First-principles data

LaIr3Si7 (space group R-3c), (11-23) surface, ending in La over Si by r2SCAN => electron work function 3.24 eV
(001)-oriented tetragonal YRh₂Ge₂ surface (space group I4/mmm, #139), Y termination above Ge by r2SCAN => electron work function 2.74 eV